Calculated properties

* perovskite SrZrO3 supercell of 8 formula units with 1 Zr replaced by Sc and 1 H added interstitially, most favorable arrangement found, cell and ions relaxed, space group P1, referred to pseudo-cubic axes a ≤ b ≤ c: PBEsol (remark: not checked against measurements) lattice parameter a 4.078 Å, b lattice parameter 4.096 Å, unit cell parameter c 4.100 Å, volume per f.u. 68.47 Å^3, mean interoctahedral B–X–B bond angle 154.6 deg, maximum absolute deviation of the lattice angles α, β, γ from 90° 0.7 deg
* adsorbed HCOOH splitting into adsorbed HCO and OH on Ru(0001) predosed with 1.3 (Cp) per nm², cell cross-section 1.59 nm^2: harmonic transition-state theory on r2SCAN+rVV10//rev-vdW-DF2 (remark: the same calculation in rev-vdW-DF2 missed its lab check on clean surfaces' barriers; an adsorbed state may be short-lived) lg(k_rev/s⁻¹) at 300 °C, site-normalised, unit coverages 4.8
* alpha-cristobalite SiO2 (101) surface carrying 4.9 × 10¹⁴ single silanols/cm², band of the Si-O stretch of OH bonded to Si (mixed with the motion of the slab's own bonds; the higher in wavenumber of 2 such; one mode per cell) at the reacting site before the step O-HfCl3* + H2O → O-HfCl2(OH)* + HCl (earlier: HfCl4 binds at O-H and loses Cl as HCl), supercell cross-section 1.6 nm²: PBEsol (remark: not checked against measurements; rough, from few k-points) in-plane infrared intensity Ix + Iy per cell 140 km/mol
* wurtzite-type Zn0.67Mg0.33O containing Al at 12.5% of cation sites and charge-balancing cation vacancies at 6.25% of cation sites, no applied stress, one quasirandom Zn23Mg16Al6O48 supercell, single-domain homogeneous reversal by way of the h-BN-type structure: PBEsol (remark: the same calculation in r2SCAN+rVV10 missed its lab check; real films switch at far lower fields) intrinsic coercive field from the maximum slope of the switching path, forward 9.7 MV/cm, intrinsic Ec from the steepest slope of the path (backward) 9.0 MV/cm